Calculated properties

W2Re4B3 [Pbcn] by DFT (r2SCAN) => magnetic moment per atom 0.0 μB/atom
K2YScSe4 [R-3m] by r2SCAN+rVV10 => magnetic moment per atom 0.0 μB/atom
Eu2ZnH4Cl2 [P3] by DFT (r2SCAN) => magnetic moment per atom 1.6 μB/atom
SmAlO3 [Pnma] by DFT (PBE) (remark: 4f moments left out) => magnetic moment per atom 0.0 μB/atom
As1 Br5 Mg2 Mn2 [No. 65] by r2SCAN+U+rVV10 => magnetic moment per atom 0.0 μB/atom
Ba1 Ge3 Mn1 O9 [No. 188] by r2SCAN+rVV10 => magnetic moment per atom 0.0 μB/atom
S11 Se1 V6 [No. 31] by r2SCAN+rVV10 => magnetic moment per atom 0.0 μB/atom
Br2 Cs4 Pd1 [No. 65] by r2SCAN+rVV10 => magnetic moment per atom 0.0 μB/atom
perovskite sodium iron trifluoride by r2SCAN+U => magnetic moment per atom 0.0 μB/atom
Cr1 O8 V1 Y2 [No. 22] by r2SCAN+U (remark: the magnetic order is undecided) => magnetic moment per atom 0.1 μB/atom
Cu1 F4 Fe1 [No. 14] by r2SCAN+U => magnetic moment per atom 0.0 μB/atom
F6 Mo1 Sc1 [No. 225] by r2SCAN+U => magnetic moment per atom 0.0 μB/atom